Calculated properties

1. TiNiRuZn in Pmmm: r2SCAN meta-GGA ε″ (interband, 0.5 eV) 38, ε″ (interband, 0.75 eV) 30, ε″ (interband, 1 eV) 37, ε″ (interband, 1.25 eV) 34, ε″ (interband, 1.5 eV) 34, ε″ (interband, 2 eV) 37
2. BiBaBS4 in P21/m, #11: r2SCAN shifted to the HSE06 gap long-wavelength limit of the optical refractive index n_∞ 2.70, optical permittivity ε_opt 7.27, optical constant n at 589 nm 2.96, long-wavelength birefringence 0.062, optical birefringence at 589 nm 0.127, photon energy hν at the 1 per micron onset of direct absorption 2.71 eV
3. Ni4ZnMgO8 in C2/m, #12: r2SCAN+U net spin moment 0.0 μ_B/atom
4. BaFrPS4 in Pnma, #62: r2SCAN+rVV10 shortest P–S distance 2.04 angstrom, shortest Ba–S distance 3.16 angstrom, shortest Fr–S distance 3.54 angstrom